Calculated properties

According to r2SCAN+rVV10, NaBe4P3 (space group Cmcm) has a V/N of 13.7 Å³/atom.
According to r²SCAN, Zr2PdSb3 (space group P-4m2) has a minimum over directions of the r2SCAN phonon-limited resistivity ρ at room temperature of 28.68 μΩ·cm, a resistivity ratio of the least conductive to the most conductive direction at the r2SCAN level of 7.87, a phonon-limited resistivity at 77 K from the Ziman formula (r2SCAN) of 7.62 μΩ·cm, a r2SCAN phonon-limited TCR at room temperature of 0.35 % per K, a τ_Drude (300 K, r2SCAN) of 8.3 fs and an intraband plasma energy at the r2SCAN level of 3.81 eV.
At the r2SCAN+rVV10 level, BaBr3 (space group P-1) shows a V/N of 35.0 Å³/atom.
At the DD-r2SCANH with spin-orbit coupling level, Cs2AgPbCl5 (space group Ima2) shows an E_g^dir − E_g (DD-r2SCANH) of 0.00 eV.
At the HSE06+D3 level, In4Se5 (space group P3m1) shows a calculated E_g^dir of 1.11 eV, a density ρ of 5.97 g/cc and an E_compound − E_competing phases of 75 meV atom⁻¹.
At the PBEsol, Reuss's bound at 300 K level, CsLa2CuTeS3 (space group Cmcm) shows a bulk modulus in the Reuss approximation at room temperature calculated with the PBEsol functional of 38.3 GPa.
At the HSE06 level, Au3Rb3Sb2 (space group R-3m) shows a calculated E_g^dir of 1.69 eV.
At the the Wannier-Mott model (on r2SCAN's masses and permittivity) level, defect chalcopyrite Ga2ZnSe4 shows a Wannier-Mott exciton radius of 30.5 Å and an excitonic binding energy E_B from the Mott–Wannier model of 0.035 eV.